Calculated properties

r²SCAN run on Na2AsS2 in C2/m finished: absorption of a small sphere in water (400 to 700 nm) = 11 μm²/μm³, absorption of a small sphere in water (700 to 1350 nm) = 13 μm²/μm³